Computed values

Q: What does DFT-r2SCAN give for AgS2 (space group #9)?
A: The static relative permittivity is 10.